DFT results

According to WC, B substituting for Ga (site 2 of 2) in hexagonal Ga2S3 in P61 (1 in 12) has a theoretical largest spacing between adjacent energy levels near the Fermi level of 1.852 eV and a theoretical HOMO-LUMO energy gap ΔE$_{HL}$ of 1.852 eV. Measurements on undoped Ga2S3 (Cc) find a band gap of 2.8 eV.
According to DD-RSH-CAM, Mg3V2O8 in Cmce has a theoretical largest spacing between adjacent energy levels near the Fermi level of 6.970 eV and a theoretical HOMO-LUMO energy gap ΔE$_{HL}$ of 6.970 eV. As measured, it has an optical gap of 3.85 eV (fundamental absorption boundary, optical absorption).
According to r2SCANh, Ba$_2$Ag$_2$SeTeF$_2$ in P4mm, tetragonal has a theoretical largest spacing between adjacent energy levels near the Fermi level of 2.361 eV and a theoretical HOMO-LUMO energy gap ΔE$_{HL}$ of 2.361 eV.
According to HSE06, O substituting for N (site 4 of 4) in In3AlN4 in Pc (1 in 16) has a theoretical largest spacing between adjacent energy levels near the Fermi level of 1.303 eV and a theoretical HOMO-LUMO energy gap ΔE$_{HL}$ of 0.000 eV.
According to DSH, a substitutional Ga impurity at the Zn site (site 1 of 2) in MgHgZn$_2$Te$_4$ in I$\bar{4}$, tetragonal (1 in every 8 substituted) has a theoretical largest spacing between adjacent energy levels near the Fermi level of 1.278 eV and a maximum local spin moment of 0.102 μB.
According to DD-r2SCANH, Zn substituting for Si (site 2 of 2) in two-layer pseudowollastonite (CaSiO3) in C2/c (1 in 6) (remark: doubtful) has a theoretical largest spacing between adjacent energy levels near the Fermi level of 5.448 eV.
According to r2SCAN, CaMnF$_6$ in P312, trigonal has a theoretical largest spacing between adjacent energy levels near the Fermi level of 3.486 eV and a theoretical HOMO-LUMO energy gap ΔE$_{HL}$ of 3.486 eV.
According to HSE06, Sr$_2$CuP$_2$O$_8$ in C2/m, monoclinic (remark: not the ground state; doubtful) has a theoretical largest spacing between adjacent energy levels near the Fermi level of 3.670 eV.